First-principles data

Task: estimate the DFT-PBEsol result for the neutral Zn_i defect in CdZnTe2 (cadmium zinc telluride) [P3m1, no. 156] (36-atom cell, chemical potentials of the pure elements).
Answer: defect formation energy 1.56 eV

Task: estimate the DFT-r2SCAN result for the neutral V_W defect in W-Ru-Zn compound WRu2Zn [Fm-3m, no. 225] (32-atom cell, chemical potentials of the pure elements).
Answer: defect formation energy 3.92 eV

Q: What does DFT-r2SCAN give for a neutral Ca-on-Al antisite (next to 2 Al and 4 Ir) in Ca2Ir2Al3 [C2/m] (28-atom cell, from the pure elements)?
A: The defect formation energy is 2.27 eV.

Task: estimate the WC result for the neutral V_Al defect in Hf-Al-Sn compound Hf5AlSn2 [C2/c, no. 15] (32-atom cell, chemical potentials of the pure elements) (remark: doubtful: it includes the strain energy of another functional's geometry).
Answer: defect formation energy 3.83 eV

Task: estimate the r²SCAN+rVV10 result for the neutral Lu_i defect in Ca3Lu4O9 (calcium lutetium oxide) [R3, no. 146] (32-atom cell, chemical potentials of the pure elements) (remark: doubtful: it includes the strain energy of another functional's geometry).
Answer: defect formation energy 1.76 eV

Q: What does DFT-HSE06 give for a neutral H interstitial in Si [P2221] (72-atom cell, from the pure elements)?
A: The defect formation energy is 1.56 eV.

Task: estimate the DFT-HSE06 result for the neutral V_Pd defect (site 4 of 4) in Mg-Pd-Cu compound MgPd9Cu2 [P4/mmm, no. 123] (48-atom cell, chemical potentials of the pure elements) (remark: doubtful: it includes the strain energy of another functional's geometry).
Answer: defect formation energy 1.29 eV

Q: What does BEEF-vdW give for the neutral O_i defect in Sr-Pt-Zn compound SrPt2Zn3 [P6/mmm, no. 191] (36-atom cell, chemical potentials of the pure elements) (remark: doubtful: it includes the strain energy of another functional's geometry)?
A: The defect formation energy is -2.77 eV.

Task: estimate the PET-OMAD-S (machine-learned potential) result for a neutral Os vacancy (6-fold site) in Sc4Os7Ge6 [Im-3m] (34-atom cell, from the pure elements).
Answer: defect formation energy 1.95 eV

Q: What does DFT (LDA) give for a neutral Cu interstitial in InGa3As3Sb [Amm2] (32-atom cell, from the pure elements) (remark: doubtful: it includes the strain energy of another functional's geometry)?
A: The defect formation energy is 1.43 eV.

Q: What does DFT-PBEsol give for the neutral v_Mo defect in V-Mo-Fe compound V2MoFe [P4/mmm, no. 123] (32-atom cell, chemical potentials of the pure elements)?
A: The defect formation energy is 2.50 eV.

Task: estimate the PET-OMat-S (machine-learned potential) result for the neutral Co_Rh defect in Ru-Rh-Co compound RuRhCo [I4mm, no. 107] (27-atom cell, chemical potentials of the pure elements).
Answer: defect formation energy 0.31 eV

Q: What does TM give for the neutral Ag_Ni defect (next to 6 Te) in Ni2AgTe3 (nickel silver telluride) [P-3m1, no. 164] (36-atom cell, chemical potentials of the pure elements) (remark: doubtful: it includes the strain energy of another functional's geometry)?
A: The defect formation energy is 0.38 eV.

Q: What does vdW-DF-cx give for a neutral Sr vacancy in Sr2Ag4In3Al [P-4m2] (30-atom cell, from the pure elements) (remark: doubtful: it includes the strain energy of another functional's geometry)?
A: The defect formation energy is 3.46 eV.

Task: estimate the DFT-PBEsol result for the neutral V_Ag defect (site 4 of 4) in Ag-In compound Ag7In3 [P-1, no. 2] (30-atom cell, In-rich growth conditions).
Answer: defect formation energy 0.53 eV

Q: What does MACE-MPA-0 (machine-learned potential) give for the neutral V_Pt defect (next to 7 Mg, 1 Mn and 4 Pt) in Mg-Mn-Pt compound Mg5MnPt6 [Immm, no. 71] (24-atom cell, chemical potentials of the pure elements)?
A: The defect formation energy is 1.83 eV.

Task: estimate the DFT-r2SCAN result for the neutral In_Al defect in In3AlAs4 (indium aluminum arsenide) [Amm2, no. 38] (32-atom cell, chemical potentials of the pure elements).
Answer: defect formation energy 0.34 eV

Task: estimate the OFR2 result for the neutral Au_i defect in Ti3AuC (titanium gold carbide) [Pm-3m, no. 221] (40-atom cell, chemical potentials of the pure elements) (remark: doubtful: it includes the strain energy of another functional's geometry).
Answer: defect formation energy 2.84 eV

Q: What does mBEEF give for a neutral O interstitial in NaLuPd6O8 [Pm-3] (32-atom cell, from the pure elements) (remark: doubtful: it includes the strain energy of another functional's geometry)?
A: The defect formation energy is 2.45 eV.

Q: What does DFT-r2SCAN give for the neutral V_Cs defect in Cs2TeCl4Br2 [I4/mmm, no. 139] (36-atom cell, chemical potentials of the pure elements)?
A: The defect formation energy is 5.21 eV.

Task: estimate the DFT-PBEsol result for the neutral V_Te defect (next to 5 Pb and 1 Sn) in Pb3SnTe4 (lead tin telluride) [Cmmm, no. 65] (32-atom cell, chemical potentials of the pure elements).
Answer: defect formation energy 2.06 eV

Q: What does DFT-r2SCAN give for the neutral Co_Ga defect in Ta-Ru-Co-Ga compound TaRuCoGa [F-43m, no. 216] (32-atom cell, chemical potentials of the pure elements) (remark: doubtful)?
A: The defect formation energy is 1.40 eV.

Q: What does DFT-r2SCAN give for a neutral Ni vacancy (next to 6 Ni and 6 Pt) in Pt7Ni5 [P2/m] (24-atom cell, Pt-rich)?
A: The defect formation energy is 1.19 eV.

Task: estimate the DFT-r2SCAN result for the neutral As_Pt defect in MgPtAs (magnesium platinum arsenide) [F-43m, no. 216] (48-atom cell, chemical potentials of the pure elements) (remark: doubtful).
Answer: defect formation energy 1.06 eV